Calculations on Rh substituting for Li in LiNbO3-type LiO3Ta with DFT-HSE06 (remark: less sure for a partly filled d or f shell; a charge may not be stable; the host's gap is unsure) yield an ε(2+/1+) − Ev of 3.78 eV, an Ec − ε(2+/1+) of 1.65 eV, an ε(1+/0) − Ev of 3.79 eV and an Ec − ε(1+/0) of 1.63 eV.

Calculations on interstitial Au in MgZn3Se4 [P-43m] (an ordered alloy) with DFT-HSE06 (remark: a lower state may be missing; spin-orbit coupling matters here, and is left out; less sure for a partly filled d or f shell; the host's gap may be too narrow; this method missed its lab check) yield an ε(1+/1-) − Ev of 2.52 eV and an Ec − ε(1+/1-) of 0.12 eV.

With HISS, we obtain for the Si-Zn pair (Si_Ga–Zn_Ga) in monoclinic GaInO4Zn [P2/m] (with its cations ordered, net spin 1 μB at charge +1 and 0 μB at charge 0) (remark: this method missed its lab check) an ε(1+/0) − Ev of 0.84 eV and an Ec − ε(1+/0) of 3.20 eV.

Calculations on the P-Ga pair (P_N–Ga_i) in α-GaN (net spin 0 μB at charge +3 and 1 μB at charge +2, in a metastable form at charge +3) with DFT-HSE06 (remark: one charge is never the lowest (negative U)) yield an ε(3+/2+) − Ev of 1.88 eV and an Ec − ε(3+/2+) of 1.33 eV.

Calculations on a Pt substitutional in diamond-cubic Ge [Fd-3m] (in its lowest form at each charge) with DFT-HSE06 (remark: the spin is unsure) yield an ε(0/1-) − Ev of 0.49 eV, a ∂(ε(0/-1) − E_VBM)/∂P of 9 meV/GPa and a ∂(E_CBM − ε(0/-1))/∂P of 42 meV/GPa. In experiments on Ge (Fd-3m), the defect level above the valence band is 0.04 eV (for Pt, acceptor).

With DFT-HSE06, we obtain for N on O's site next to N on O's site in rhombohedral LaAlO3 [R-3c] (in its lowest form at each charge) (remark: not checked against measurements) an ε(4+/3+) − Ev of 1.08 eV.

With DFT-r2SCAN, we obtain for the Ge-Sn pair (Ge_Si–Sn_Si) in quartz (O2Si) [P3221] (net spin 0 μB at charge 0 and 1 μB at charge -1) (remark: the same atoms are lower as another defect; this method missed its lab check) an ε(0/1-) − Ev of 5.06 eV and an Ec − ε(0/1-) of 1.55 eV.

With DD-RSH-CAM, we obtain for Cu in an interstitial position in orthorhombic CN4Si2 [Aea2] (remark: a lower state may be missing; less sure for a partly filled d or f shell; a charge may not be stable; the carriers may be the host's own; this method missed its lab check) an ε(1-/2-) − Ev of 5.28 eV and an Ec − ε(1-/2-) of 2.18 eV.

With DFT-HSE06, we obtain for the Cl-H pair (Cl_C–H_i) in 4H-CSi [P63mc] (on the hexagonal site of C, net spin 1 μB at charge +1 and 0 μB at charge 0, in a metastable form at charge +1) an ε(1+/0) − Ev of 2.54 eV and an Ec − ε(1+/0) of 0.60 eV.

Calculations on the Si-vacancy pair (Si_As–Vac_As) in zinc-blende AsGa (net spin 0 μB at charge +2 and 1 μB at charge +1) with DD-r2SCAN (remark: one charge is never the lowest (negative U)) yield an ε(2+/1+) − Ev of 0.40 eV and an Ec − ε(2+/1+) of 0.95 eV.

Calculations on the C-Sr pair (C_O–Sr_Hf) in orthorhombic HfO2 [Pca21] (in its lowest form at each charge) with DFT-HSE06 (remark: not checked against measurements) yield an ε(1+/0) − Ev of 3.36 eV, a ∂(ε(+1/0) − E_VBM)/∂P of -11 meV/GPa and a ∂(E_CBM − ε(+1/0))/∂P of 20 meV/GPa.

With DFT-HSE06, we obtain for Au substituting for B in cubic BP (remark: spin-orbit coupling matters here, and is left out; less sure for a partly filled d or f shell; a charge may not be stable) an ε(2+/1+) − Ev of 0.01 eV and an Ec − ε(2+/1+) of 1.95 eV.

Calculations on Pt substituting for Sn in inverse spinel O4SnZn2 [P4122] with DFT-HSE06 (remark: spin-orbit coupling matters here, and is left out; less sure for a partly filled d or f shell; the carriers may be the host's own; a charge may not be stable; the host's gap may be too narrow) yield an ε(1+/0) − Ev of 0.63 eV and an Ec − ε(1+/0) of 2.68 eV.

With G0W0 from r2SCAN + r2SCAN relaxation energies, we obtain for Au substituting for Ca in cubic CaF2 (remark: spin-orbit coupling matters here, and is left out; less sure for a partly filled d or f shell; the carriers may be the host's own; a charge may not be stable; the host's gap may be too narrow; not converged with the cell's size; not checked against measurements) an ε(2+/1+) − Ev of 1.64 eV.

With DFT-r2SCAN, we obtain for interstitial Ni in a-SiCN:H with 21 at.% H (mean over cells' lowest sites) (remark: not checked against measurements; the glass is a bond-switching model; the guest binds to a flaw of the glass in some cells; charge or spin leaves the guest in some cells; inside a band) an ε(3+/2+) − Ev of -0.29 eV.

Calculations on the vacancy-vacancy pair (Vac_O–Vac_Zr) in ordered Hf0.5Zr0.5O2 [Pc] (on the O site with 1 Hf + 2 Zr neighbours at a mean 2.11 Å, net spin 1 μB at charge -1 and 0 μB at charge -2) with HISS (remark: one charge is never the lowest (negative U); this method missed its lab check) yield an ε(1-/2-) − Ev of 1.93 eV and an Ec − ε(1-/2-) of 4.57 eV.

Calculations on Rh on Mg's site in MgAl2O4 spinel [Fd-3m] with DD-RSH-CAM (remark: less sure for a partly filled d or f shell; the host's gap may be too wide) yield an ε(3+/2+) − Ev of 1.60 eV, an Ec − ε(3+/2+) of 7.63 eV, an ε(2+/1+) − Ev of 2.14 eV, an Ec − ε(2+/1+) of 7.09 eV, an ε(1+/0) − Ev of 3.05 eV and an Ec − ε(1+/0) of 6.18 eV.

Calculations on Mn substituting for Hf in hafnon (HfO4Si) (net spin 4 μB at charge -1 and 5 μB at charge -2) with DD-r2SCAN yield an ε(1-/2-) − Ev of 3.41 eV and an Ec − ε(1-/2-) of 5.18 eV.

With r2SCAN+rVV10+SOC, we obtain for Cl on N's site beside Cl on N's site in free-standing monolayer h-BN (remark: the same atoms are lower as another defect; such values missed their lab check) an ε(0/1-) − Ev of 4.06 eV and a defect level ε(0/-1) with respect to the vacuum level of -1.98 eV.

With r2SCAN with HSE06 band edges, we obtain for Sr substituting for Ti in rutile (O2Ti) (remark: the host's gap is unsure; the carriers probably lie mostly on the host's atoms) an ε(0/2-) − Ev of 0.84 eV and an Ec − ε(0/2-) of 2.53 eV.

Calculations on Ni_W–H_ad defect pair in a free-standing trigonal-prismatic (2H) WSe2 monolayer with r2SCAN+rVV10 (remark: such values missed their lab check) yield an ε(1-/2-) − Ev of 2.18 eV, an Ec − ε(1-/2-) of -0.48 eV and a defect level ε(-1/-2) with respect to the vacuum level of -3.16 eV.

With DFT-r2SCAN, we obtain for P on O's site in β-Ga2O3 [C2/m] (on the O site with 3 Ga neighbours at a mean 1.91 Å, net spin 0 μB at charge +1 and 1 μB at charge 0, in a metastable form at charge +1) (remark: one charge is never the lowest (negative U); this method missed its lab check) an ε(1+/0) − Ev of 2.10 eV and an Ec − ε(1+/0) of 0.92 eV.

With DFT-r2SCAN, we obtain for Zr substituting for Ga in zinc-blende GaP [F-43m] (in its lowest form at each charge) (remark: not checked against measurements) an ε(1+/0) − Ev of 1.07 eV, a ∂(ε(+1/0) − E_VBM)/∂P of -7 meV/GPa and a ∂(E_CBM − ε(+1/0))/∂P of -12 meV/GPa.

Calculations on an extra Y atom in hydrogenated amorphous silicon, with 10% H (mean over cells' lowest sites) with DFT-r2SCAN (remark: not checked against measurements; a learned potential made the glass; charge or spin leaves the guest in some cells) yield an ε(2+/1+) − Ev of 0.31 eV and an ε(1+/0) − Ev of 0.80 eV.

Calculations on Pt substituting for Zn in zinc-blende SZn [F-43m] with DD-RSH-CAM (remark: spin-orbit coupling matters here, and is left out; a charge may not be stable; less sure for a partly filled d or f shell) yield an ε(2+/1+) − Ev of 0.05 eV, an Ec − ε(2+/1+) of 4.05 eV, an ε(1+/0) − Ev of 1.11 eV, an Ec − ε(1+/0) of 2.98 eV, an ε(0/1-) − Ev of 2.40 eV and an Ec − ε(0/1-) of 1.69 eV.

Calculations on the Y-H pair (Y_Al–H_i) in α-Al2O3 [R-3c] (in its lowest form at each charge) with DD-r2SCAN (remark: not checked against measurements) yield an ε(1+/1-) − Ev of 6.39 eV, a ∂(ε(+1/-1) − E_VBM)/∂P of 8 meV/GPa and a ∂(E_CBM − ε(+1/-1))/∂P of 43 meV/GPa.

Calculations on Zr substituting for Sc in C-type O3Sc2 (on the Sc site with 6 O neighbours at a mean 2.12 Å, net spin 1 μB at charge 0 and 0 μB at charge -1) with HISS (remark: one charge is never the lowest (negative U); this method missed its lab check) yield an ε(0/1-) − Ev of 5.96 eV and an Ec − ε(0/1-) of 0.69 eV.

Calculations on Ru in an interstitial position in B1 PbS with DFT-HSE06 (remark: a lower state may be missing; spin-orbit coupling matters here, and is left out; less sure for a partly filled d or f shell; a charge may not be stable; this method missed its lab check) yield an ε(3+/2+) − Ev of 0.20 eV and an Ec − ε(3+/2+) of 0.60 eV.

With DD-RSH-CAM, we obtain for Au in an interstitial position in zinc-blende AlP (remark: a lower state may be missing; spin-orbit coupling matters here, and is left out; less sure for a partly filled d or f shell; a charge may not be stable; this method missed its lab check) an ε(1+/0) − Ev of 2.19 eV, an Ec − ε(1+/0) of 0.29 eV, an ε(0/1-) − Ev of 2.31 eV and an Ec − ε(0/1-) of 0.18 eV.

With DD-RSH-CAM, we obtain for Ir substituting for Ge in triclinic ordered GeSe0.75S0.25 [P-1] (an ordered alloy, on the 2i site with 1 S + 2 Se neighbours at a mean 2.53 Å) (remark: spin-orbit coupling matters here, and is left out; less sure for a partly filled d or f shell; a charge may not be stable) an ε(1+/0) − Ev of 0.66 eV, an Ec − ε(1+/0) of 0.76 eV, an ε(0/1-) − Ev of 0.80 eV, an Ec − ε(0/1-) of 0.61 eV, an ε(1-/2-) − Ev of 1.16 eV and an Ec − ε(1-/2-) of 0.26 eV.

With DFT-HSE06, we obtain for Bi substituting for S in 1T-HfS2 (remark: spin-orbit coupling matters here, and is left out; a charge may not be stable; not checked against measurements) an ε(4+/3+) − Ev of 0.49 eV, an Ec − ε(4+/3+) of 1.38 eV, an ε(1+/0) − Ev of 1.26 eV, an Ec − ε(1+/0) of 0.61 eV, an ε(0/1-) − Ev of 1.35 eV and an Ec − ε(0/1-) of 0.51 eV.

With G0W0 from r2SCAN + r2SCAN relaxation energies, we obtain for Ag substituting for Al in Al5O12Y3 garnet (on the 16a site with 6 O neighbours at a mean 1.92 Å) (remark: less sure for a partly filled d or f shell; the host's gap may be too narrow; not converged with the cell's size; not checked against measurements) an ε(1-/2-) − Ev of 4.11 eV.